1. Bi2 Ni4 S1 (space group P63/mmc, No. 194): r²SCAN+rVV10 theoretical density 10.37 g/cc, ΔE vs. competing phases 197 meV/atom, cohesive energy 3.95 eV per atom, total density of states (TDOS) at EF 0.74 per eV per atom
2. ZnFe2GeN4 (space group I-4): r2SCAN theoretical density 5.62 g/cc, ΔE vs. competing phases 56 meV/atom, cohesive energy 4.42 eV per atom
3. Mn1 Ru2 Si2 Ti1 (11-20) surface (space group P-3m1, No. 164), non-spin-polarized: PBEsol surface energy per unit area 2.5 J/m2
4. As3 Au1 (space group I-42d, No. 122), start: HSE06: G0W0@HSE06 with spin-orbit coupling energy margin of the topological classification (G0W0) 0.36 eV, E_inv (G0W0, negative for inverted bands) -1.74 eV, lasting inversion energy from one-shot GW -0.36 eV
5. Ce1 Ni1 (space group Fd-3m, No. 227), non-spin-polarized: r2SCAN enthalpy of formation -0.1 eV per atom [experimental value: Ce1 Ni1 (CrB type, Cmcm): formation enthalpy -60.6 kJ/mol]
6. P4 Si3 (space group P-3m1, No. 164): r²SCAN+rVV10 theoretical density 2.62 g/cc, cohesive energy 4.23 eV per atom
7. Cu1 Fe1 Mg1 O3 (space group P2/m, No. 10): r²SCAN+U magnetic moment 0.0 μ_B/atom
8. Ba2NiAlN3 (space group P21/c): r2SCAN maximum on-site magnetic moment 1.06 Bohr magnetons, net magnetization 0.00 T, energy of the lowest non-ferromagnetic order relative to the ferromagnetic state -31 meV per magnetic atom
9. TiVOsAl (space group F-43m): r2SCAN bulk modulus 194 GPa
10. N1 O1 P1 (space group C2, No. 5): r2SCAN theoretical density 3.51 g/cc, ΔE vs. competing phases 176 meV/atom, cohesive energy 4.78 eV per atom
11. Ca1 N12 Na1 Ni2 Ti8 (space group C2/m, No. 12): r2SCAN average volume per atom 11 A^3/atom
12. Cs6 Te14 Ti7 (space group R-3, No. 148): r2SCAN average volume per atom 34 A^3/atom